First-principles data

With detailed balance with unit sticking on r2SCAN+rVV10//rev-vdW-DF2, we obtain for Sc(Me-amd)Cp2 adsorbed on Al/Sc-terminated Al3Sc(111) (Me-amd: N,N'-dimethylacetamidinate) (remark: the same calculation in rev-vdW-DF2 missed its lab check on binding energies) a desorption rate constant at 200 °C, log10(k/s⁻¹) of 6.3, a desorption rate constant at 300 °C, log10(k/s⁻¹) of 8.5 and a desorption rate constant at 400 °C, log10(k/s⁻¹) of 10.0.

With detailed balance with unit sticking on rev-vdW-DF2, we obtain for adsorbed Si2Cl6 on Si-terminated NiSi2(111) (remark: this method missed its lab check on binding energies) a desorption rate constant at 200 °C, log10(k/s⁻¹) of 12.4, a desorption rate constant at 300 °C, log10(k/s⁻¹) of 13.1 and a desorption rate constant at 400 °C, log10(k/s⁻¹) of 13.6.

With detailed balance with unit sticking on r2SCAN+rVV10//rev-vdW-DF2, we obtain for HMe-amd adsorbed on Si-terminated CoSi2(111) (HMe-amd: N,N'-dimethylacetamidine) (remark: the same calculation in rev-vdW-DF2 missed its lab check on binding energies) a desorption rate constant at 200 °C, log10(k/s⁻¹) of 0.3, a desorption rate constant at 300 °C, log10(k/s⁻¹) of 3.4 and a desorption rate constant at 400 °C, log10(k/s⁻¹) of 5.5.

Calculations on cyclo[CH2CH2CH2CH2CH2](ads) on Ir(111) with detailed balance with unit sticking on r2SCAN+rVV10//rev-vdW-DF2 (remark: the same calculation in rev-vdW-DF2 missed its lab check on binding energies) yield a desorption rate constant at 200 °C, log10(k/s⁻¹) of 7.6, a desorption rate constant at 300 °C, log10(k/s⁻¹) of 9.1 and a desorption rate constant at 400 °C, log10(k/s⁻¹) of 10.1.

Calculations on AlHF2 adsorbed on the Ru (0001) facet with detailed balance with unit sticking on r2SCAN+rVV10//rev-vdW-DF2 (remark: the same calculation in rev-vdW-DF2 missed its lab check on binding energies) yield a desorption rate constant at 200 °C, log10(k/s⁻¹) of -13.3, a desorption rate constant at 300 °C, log10(k/s⁻¹) of -8.1 and a desorption rate constant at 400 °C, log10(k/s⁻¹) of -4.5.

Calculations on BH2Cl adsorbed on the Mo (321) facet with detailed balance with unit sticking on optB88-vdW//rev-vdW-DF2 (remark: the same calculation in rev-vdW-DF2 missed its lab check on binding energies; some starts fell apart, so it may be short-lived) yield a desorption rate constant at 200 °C, log10(k/s⁻¹) of -9.4, a desorption rate constant at 300 °C, log10(k/s⁻¹) of -4.8 and a desorption rate constant at 400 °C, log10(k/s⁻¹) of -1.6.

With detailed balance with unit sticking on rev-vdW-DF2, we obtain for cyclo[CH2CH2CH2CH2CHCH] adsorbed on Si/Ti-terminated C54-TiSi2(131) (axes a < b < c) (remark: this method missed its lab check on binding energies) a desorption rate constant at 200 °C, log10(k/s⁻¹) of 6.1, a desorption rate constant at 300 °C, log10(k/s⁻¹) of 8.2 and a desorption rate constant at 400 °C, log10(k/s⁻¹) of 9.6.

With detailed balance with unit sticking on r2SCAN+rVV10//rev-vdW-DF2, we obtain for CpH adsorbed on Mo/Si-terminated tetragonal MoSi2(110) (remark: the same calculation in rev-vdW-DF2 missed its lab check on binding energies) a desorption rate constant at 200 °C, log10(k/s⁻¹) of -1.4, a desorption rate constant at 300 °C, log10(k/s⁻¹) of 2.1 and a desorption rate constant at 400 °C, log10(k/s⁻¹) of 4.5.

With detailed balance with unit sticking on rev-vdW-DF2, we obtain for C2H2 adsorbed on the Rh (111) facet (remark: this method missed its lab check on binding energies) a desorption rate constant at 200 °C, log10(k/s⁻¹) of -13.0, a desorption rate constant at 300 °C, log10(k/s⁻¹) of -7.8 and a desorption rate constant at 400 °C, log10(k/s⁻¹) of -4.2.

Calculations on adsorbed AlBr2I on Al-terminated Al3Ta(110) with detailed balance with unit sticking on RPBE//rev-vdW-DF2 (remark: the same calculation in rev-vdW-DF2 missed its lab check on binding energies) yield a desorption rate constant at 200 °C, log10(k/s⁻¹) of 2.0, a desorption rate constant at 300 °C, log10(k/s⁻¹) of 4.6 and a desorption rate constant at 400 °C, log10(k/s⁻¹) of 6.4.

Calculations on SiH4 adsorbed on Ru/Si-terminated CsCl-type RuSi(110) with detailed balance with unit sticking on rev-vdW-DF2 (remark: this method missed its lab check on binding energies; some starts fell apart, so it may be short-lived) yield a desorption rate constant at 200 °C, log10(k/s⁻¹) of -0.4, a desorption rate constant at 300 °C, log10(k/s⁻¹) of 2.4 and a desorption rate constant at 400 °C, log10(k/s⁻¹) of 4.4.

Calculations on atomic I adsorbed on Al-terminated θ-CuAl2(001) with detailed balance with unit sticking on RPBE//rev-vdW-DF2 (remark: the same calculation in rev-vdW-DF2 missed its lab check on binding energies) yield a desorption rate constant at 200 °C, log10(k/s⁻¹) of -11.1, a desorption rate constant at 300 °C, log10(k/s⁻¹) of -6.8 and a desorption rate constant at 400 °C, log10(k/s⁻¹) of -3.7.

Calculations on the AlHI2 adsorbate on the Al/Ir-terminated IrAl(110) facet with detailed balance with unit sticking on RPBE//rev-vdW-DF2 (remark: the same calculation in rev-vdW-DF2 missed its lab check on binding energies; a bond is so stretched that an adsorbate may be little more than its pieces; some starts fell apart, so it may be short-lived) yield a desorption rate constant at 200 °C, log10(k/s⁻¹) of -7.4, a desorption rate constant at 300 °C, log10(k/s⁻¹) of -3.2 and a desorption rate constant at 400 °C, log10(k/s⁻¹) of -0.2.

With detailed balance with unit sticking on rev-vdW-DF2, we obtain for CH3CCC(CH3)O adsorbed on Al/Ni-terminated NiAl(110) (remark: this method missed its lab check on binding energies) a desorption rate constant at 200 °C, log10(k/s⁻¹) of -8.1, a desorption rate constant at 300 °C, log10(k/s⁻¹) of -3.3 and a desorption rate constant at 400 °C, log10(k/s⁻¹) of 0.1.

Calculations on Ni(EtCp)2 adsorbed on Ni(111) with detailed balance with unit sticking on r2SCAN+rVV10//rev-vdW-DF2 (remark: the same calculation in rev-vdW-DF2 missed its lab check on binding energies) yield a desorption rate constant at 200 °C, log10(k/s⁻¹) of -1.3, a desorption rate constant at 300 °C, log10(k/s⁻¹) of 2.2 and a desorption rate constant at 400 °C, log10(k/s⁻¹) of 4.7.

With detailed balance with unit sticking on rev-vdW-DF2, we obtain for SiHBr3 adsorbed on W(110) (remark: this method missed its lab check on binding energies; some starts fell apart, so it may be short-lived) a desorption rate constant at 200 °C, log10(k/s⁻¹) of 7.3, a desorption rate constant at 300 °C, log10(k/s⁻¹) of 8.8 and a desorption rate constant at 400 °C, log10(k/s⁻¹) of 9.9.